With DFT-LDA, we obtain for PbSnS$_{2}$ (R$\bar{3}$m, rhombohedral) a density of 6.783 g/cm^3, an average nearest-neighbour interatomic distance of 2.862 Å, an a-axis length of 4.071 Å, a lattice parameter c of 19.96 Å and a ⟨d⟩ from the S site to its 6 NNs of 2.880 Å. Experimentally, PbSnS2 (teallite, GeS type, Pnma) has a density of 6.501 g/cm³ (298 K, X-ray diffraction). With HSEsol, we obtain for ordered WS$_{0.5}$SeTe$_{0.5}$ (P3m1, trigonal) (P3m1-ordered, unlike-pair fraction 13%) (remark: doubtful: a label or description may not fit the structure that was computed) a calculated band gap of 1.08 eV. With PET-OMat-S (machine-learned potential), we obtain for NbMoCo (Ima2, orthorhombic) a G$_{H}$ of 75.24 GPa, an aggregate Young's modulus Y (VRH) of 202.1 GPa, a Poisson's ratio ν$_{H}$ in the Hill approximation of 0.343, a polycrystalline longitudinal sound velocity of 5.835 km s⁻¹, a polycrystalline transverse sound velocity of 2.852 km s⁻¹ and a Debye temperature derived from elastic moduli of 388.2 K. Calculations on ordered In$_{0.5}$Ga$_{0.5}$Sb$_{0.5}$As$_{0.5}$ (P3m1, trigonal) with PET-MAD-S 1.6 (machine-learned potential) yield a G$_{H}$ of 28.75 GPa, an aggregate Young's modulus Y (VRH) of 72.95 GPa, an elastic constant C$_{11}$ of 94.18 GPa, an elastic constant C$_{12}$ of 36.97 GPa, an elastic constant C$_{13}$ of 24.81 GPa and an elastic constant C$_{33}$ of 111.7 GPa. Calculations on MnP-type PdSn ((100) plane strained biaxially by -2%) with r2SCAN meta-GGA yield a calculated band gap of 0.00 eV. In the lab, unstrained PdSn (B31, Pnma) shows a band gap of 0 eV (a metal, no gap). Calculations on GeSi3 (P3m1) (+2% biaxial strain in the (10-10) plane) with DFT (PBE) yield a lattice parameter c of 6.574 Å, a density of 2.969 g/cm^3, an average nearest-neighbour interatomic distance of 2.403 Å, a shortest Si nearest-neighbour distance of 2.390 Å, a first-shell Si bond distance (max.) of 2.483 Å and a lattice strain perpendicular to the (10$\bar{1}$0) planes of -0.816 %. With HSE06 hybrid DFT, we obtain for KLaTi$_{2}$O$_{6}$ (Fm$\bar{3}$m, cubic) a calculated band gap of 3.24 eV. With SevenNet-l3i5 (machine-learned potential), we obtain for ZnMnTe$_{2}$ (Pmmm, orthorhombic) ((010) plane strained biaxially by +0.75%) a strain energy E$_{s}$ of 0.714 meV atom⁻¹ and an avg. in-plane stress (+ = tension) of 0.637 GPa.